Calculated properties

Formula  Symmetry  Case  Theory  Remark  Result
ScSb2Se4Br  C2/m  -  HSEsol  -  computed electronic band gap 1.61 eV
Co2HfGa  P4/mmm  -1.5% biaxial strain in the (001) plane  r²SCAN  -  lowest optical phonon frequency at Γ (imaginary shown as negative) 111.0 cm-1
Cd3Mg2STe4  Imm2  -  HSE06  -  computed smallest valence-to-conduction band gap at the same k-point 1.984 eV; harmonic mean of the directional hole effective masses 0.405 m_0
WRh  P4/mmm  -  HSE06  doubtful: it includes the strain energy of another functional's geometry  heat of formation -0.23 eV per atom